Compound, Space group, Case, Functional, Mean distance from H to 3 Al neighbours (for the defect's H) [Å]
wurtzite AlN, P63mc, "interstitial H, charge -1, C3v symmetry", HSE06 at r2SCAN's lattice, 1.755